With r²SCAN, we obtain for tetragonal O5SeSr2 [No. 107] a field gradient Vzz (Sr) of 2.35 ×10²¹ V/m², a field gradient's asymmetry (Sr) of 0.56, a quadrupole coupling size (Sr) of 17.3 MHz, a highest NQR line (Sr) of 2.82 MHz, a field gradient Vzz (Se) of -1.11 ×10²¹ V/m² and a field gradient's asymmetry (Se) of 0.00. With r²SCAN, we obtain for tetragonal Nb2ScSi2 [No. 127] a colour CIELAB (L*) of 77, a colour CIELAB (a*) of -1, a colour CIELAB (b*) of 1 and a colour CIELAB (C*) of 1. With r²SCAN, we obtain for orthorhombic B4Mn2W [No. 71] a log moment slope with log volume of 1.89 and a hydrostatic bulk modulus of 271 GPa. Calculations on Mg9Fe3Al8Si12O48 [P1] with r2SCAN+U shifted to the HSE06 gap yield an onset of direct absorption at 1 per μm of 5.71 eV, a calculated onset above band gap of 1.60 eV, an onset of direct absorption at 10 per μm of 7.45 eV, a direct absorption at 589 nm of 0.00 per μm and an efficiency of an ideal solar cell 0.5 μm thick by direct absorption of 0.0 %.